monoclinic Sr$_3$SeO$_6$ in P2$_1$/c, no. 14
functional: DFT (r2SCAN)
minimum Se–O interatomic distance: 1.81 Å
minimum Sr–O interatomic distance: 2.38 Å

CoMnB2O5 in P-1
functional: r2SCAN+U
average Bader charge of Co: 1.46 e
average Bader charge of Mn: 1.58 e
average Bader charge of B: 2.42 e
average Bader charge of O: -1.57 e

orthorhombic Y-Ni-Ga compound YNi$_4$Ga in Cmmm, no. 65
functional: DFT (r2SCAN)
modulus of rigidity: 71.6 GPa
Young modulus: 186 GPa
Poisson ratio (ν): 0.30
density ρ: 7.90 g/cm³
bulk modulus (K): 155 GPa
universal anisotropy: 0.21

ZrPd9Sn2 in P4/mmm
functional: DFT (r2SCAN)
Zr 4d partial density of states at the Fermi level per eV per Zr atom: 0.28
Pd 4d partial density of states at the Fermi level per eV per Pd atom: 0.097
Sn 5s partial density of states at the Fermi level per eV per Sn atom: 0.044
Sn 5p partial density of states at the Fermi level per eV per Sn atom: 0.31

monoclinic TlPaVO$_5$ (thallium protactinium vanadium oxide) in C2/c, no. 15
functional: DFT (r2SCAN)
n-type DOS effective mass: 11 m_e
conduction-band effective DOS at 300 K: 9.5e+20 per cm³
CB1–CB2 separation within the CBM spin channel: 0.00 eV
opposite-spin CB edge relative to the overall CB minimum: 0.45 eV
hole effective mass: 4.0 m_e
effective hole mass for density of states calculations: 2.2 m_e

tetragonal Fe-Ni-Sn compound FeNi$_{12}$Sn$_3$ in P4/mmm, no. 123
functional: DFT (r2SCAN)
ρλ product along the least favorable axis: 45.2 ×10⁻¹⁶ Ω m²
degree of transport spin polarisation: 63 %

monoclinic calcium selenite in P2$_1$, no. 4
functional: DFT (r2SCAN)
band-gap shift per unit pressure: 47.8 meV/GPa
calculated band gap volume deformation potential: -0.80 eV
bulk modulus (K): 16.8 GPa

tetragonal Mn-Au compound MnAu$_2$ in I4/mmm, no. 139
functional: DFT (r2SCAN)
ε$_2$ at 3 eV excluding the intraband (Drude) term: 7.7
ε$_2$ at 5 eV excluding the intraband (Drude) term: 9.4